DFT results

NaAg2Br2I (space group P3m1), neutral vacancy on the iodine sublattice, 24-atom cell, μi = μi(pure element)
functional: PBEsol
E_f: 2.4 eV